Q: What does r²SCAN+rVV10 give for the reaction Si-Si + HBr → Si-Br + H-Si of one molecule with one Si-Si bond in amorphous Si:H at 10 at.% H concentration (cell composition H12Si108) (at one 2.31 Å bond picked as typical, with the attacked Si bonded to 4 Si, and the leaving Si to 4 Si at angles of 100°, 103° and 109° to the bond, in the product) (remark: a learned potential made the glass; other bonds change too; the molecule splits at another bond first; the attacked bond doesn't fully break)?
A: The d(Si_attacked–Si_leaving) is 2.29 Å, the r(Si_attacked–Br_molecule) is 2.81 Å, the d(Br_molecule–H_transferred) is 3.27 Å and the distance between the leaving Si and the transferred H is 1.64 Å.

Task: estimate the DD-PBE0 on r²SCAN geometries result for In_i in amorphous LaAlO3 (averaged over the lowest-energy site in each cell) (remark: not checked against measurements; a learned potential made the glass).
Answer: charge-state transition level (3+/+) referenced to the VBM 3.54 eV

Task: estimate the PBEsol on HSE06 geometries result for Pb_Si in α-quartz silicon dioxide (charge -1, spin 1/2, about C1 symmetry, nucleus: O with 1 Si at 1.58 Å and 1 Pb at 2.13 Å, 2.13 Å from the atom with the most spin) (remark: the sign means little, as η is near 1).
Answer: ¹⁷O nuclear quadrupole coupling e²Qq/h 4.02 MHz

Q: What does optB88-vdW//rev-vdW-DF2 give for PtF6 (g) + 3 HCOOH (g) = Pt (s) + 3 CO2 (g) + 6 HF (g) (remark: this method missed its lab check, putting depositions too far uphill)?
A: The electronic reaction energy ΔEr is -8.36 eV, the thermodynamic driving force as ΔG of reaction at 200 °C, each gas at 1 bar is -11.63 eV, the thermodynamic driving force as ΔG of reaction at 300 °C, each gas at 1 bar is -12.27 eV and the thermodynamic driving force as ΔG of reaction at 400 °C, each gas at 1 bar is -12.92 eV.

Q: What does binary-encounter-Bethe (BEB) theory on G0W0 levels//ωB97X-D3(BJ) give for gaseous TaF5 (name: tantalum pentafluoride) (remark: not checked against measurements)?
A: The electron-impact ionisation rate coefficient for Maxwellian electrons at kT = 2 eV is 1.7e-17 m³/s, the electron-impact ionisation rate coefficient for Maxwellian electrons at kT = 3 eV is 3.4e-16 m³/s, the electron-impact ionisation rate coefficient for Maxwellian electrons at kT = 5 eV is 4.4e-15 m³/s and the electron-impact ionisation rate coefficient for Maxwellian electrons at kT = 10 eV is 3.7e-14 m³/s.

Task: estimate the ωB97X-D3(BJ) result for the gas-phase formation of Ru(OH)3Cl and HCl from Ru(OH)2Cl2 and H2O by protonolysis.
Answer: d(Ru-Cl) for the reacting bond of reactant 1 2.18 Å, BO_Mayer(Ru–Cl) of the reacting bond in reactant 1 1.00, q(Ru) (Hirshfeld, reactant 1) 0.65 e, length of the reacting H–O bond in the second reactant 0.96 Å and MBO(H–O) for the reacting bond in the second reactant 1.00

Task: estimate the HSE06-D3(BJ)//r²SCAN+rVV10 result for the reaction SiH3CH3(g) → SiH3* + CH3* (dissociative adsorption) at two top atoms that face each other across a trough (bare Si and bare Si) on otherwise H-covered Si(110) (1.25 nm² cell) (remark: not checked against measurements).
Answer: adsorption energy of the reactant before it reacts (negative values mean binding) -0.35 eV and reaction energy ΔE, separated reactants → product -2.39 eV

Q: What does ωB97M-V/SMD//B3LYP-D4 give for aqueous-phase Si–O bond scission in the SiO2 cluster model SiF3-OSiH3 by CH3COOH (microsolvated by 3 extra waters, 1 mol/L etchant, associative route) (remark: this method missed its lab check)?
A: The relative electronic energy of intermediate 3 (adduct, separated reactants as zero) is -33.3 kJ/mol, the ΔEel(separated reactants → TS4, Si–O scission) is -11.6 kJ/mol and the electronic energy of the product complex relative to the isolated reactants is -33.0 kJ/mol.

Task: estimate the r2SCAN meta-GGA result for N_i in cubic boron nitride (charge 0, D2 but nearly D2d symmetry, atom: the defect's N, with 1 N and 2 B as neighbours).
Answer: single-atom spring constant k_max along the stiffest direction with all other atoms clamped 87.7 eV/Å², on-site force constant along the intermediate principal axis (all other atoms fixed) 56.8 eV/Å² and minimum principal value of the onsite force-constant tensor Φii (all other atoms clamped) 14.3 eV/Å²

Task: estimate the r2SCAN meta-GGA result for an O atom (bonded to 2 Ga and 1 Zn; 3.75 Å from the defect) at interstitial H (charge +1; as a hydroxyl; nearest metals Ga at 2.4 Å, Ga at 2.6 Å, Zn at 2.6 Å, Ga at 2.6 Å and Zn at 3.2 Å) in non-crystalline Ga-Zn oxide of metal composition Ga:Zn = 2:1 (remark: not checked against measurements; a learned potential made the glass; without the cell's charged background, about 0.2 eV higher per unit of positive charge; with the core hole its sign may differ).
Answer: initial-state O 1s core-level binding energy shift relative to the O average in the defect-free film -0.02 eV and O 1s binding energy shift without final-state effects, relative to the same atom in the absence of the defect 0.15 eV

Task: estimate the r²SCAN+rVV10 result for the polar Pca2₁ phase of ZrO2 with 3.12 cat.% Al and 3.12 cat.% V (fully relaxed at zero stress, one Zr30AlVO64 special quasirandom structure, uniform switching path that exchanges the polar and spacer layers) (remark: not checked against measurements).
Answer: polarization switching barrier 18.9 meV per formula unit, energy of the switched state relative to the initial state, with the dopant sites unchanged -2.9 meV per formula unit and half the switched polarization along c 45.3 μC cm⁻²

Q: What does RPBE on r²SCAN geometries give for Al migration by the vacancy mechanism in Mo3Si (space group Pm-3n) (on Mo's site, paired with a vacancy of Mo) (remark: the same calculation in r2SCAN missed its lab check; an upper bound)?
A: The activation energy of diffusion at a fixed vacancy concentration is 1.92 eV.

Task: estimate the HSE06 hybrid DFT result for Mg_Al–F_O in theta-aluminum oxide (space group C2/m) (charge +1, spin 1/2, on the O site with 3 Al at a mean 1.83 Å and the Al site with 6 O at a mean 1.93 Å, about C1 symmetry, nucleus: Al with 6 O at 1.87 to 1.98 Å, 1.98 Å from the atom with the most spin) (remark: HSE06, which gave the structure, may spread the hole too far).
Answer: ²⁷Al nuclear quadrupole coupling constant (NQCC) 4.82 MHz, EFG asymmetry parameter η 0.22, N↑ − N↓ in the atom's Voronoi cell -0.007 electrons, Ns↑ − Ns↓ in the atom's PAW sphere -0.002 electrons, PAW-sphere p spin population of the atom -0.003 electrons and d-projected spin magnetization within the atom's PAW sphere -0.002 electrons

Q: What does rev-vdW-DF2 give for the reaction HfH(NH2)CpCl2* → HfHCpCl2* + NH2* on Hf/N-terminated HfN(100) (remark: this method missed its lab check)?
A: The activation energy from the adsorbed reactant is 0.77 eV.

Q: What does r2SCAN meta-GGA give for InN (P63mc) with Sn on 1.39% of the In sites (4.5×10²⁰ cm⁻³) (periodic array of neutral dopants, at the undoped r2SCAN lattice) (remark: the same calculation in HSE06 missed its lab check)?
A: The change in optical m* on switching on spin-orbit coupling for the pristine host in the rigid-band approximation (RBA) at the same n-type carrier density is 0.0 %.

Q: What does r²SCAN+rVV10 give for polar orthorhombic (Pca21) Hf0.5Zr0.5O2 with Ca on 6.25% of the cation sites and compensating vacancies on 3.12% of the O sites (in-plane lattice fixed to the polar phase's (111) plane at +2% biaxial strain, most stable orientation of this phase, one Hf15Zr15Ca2O62 special quasirandom structure)?
A: The average AIM (Bader) charge of Ca is 1.59 e, the average AIM (Bader) charge of Hf is 2.73 e, the average AIM (Bader) charge of Zr is 2.68 e and the average AIM (Bader) charge of O is -1.36 e.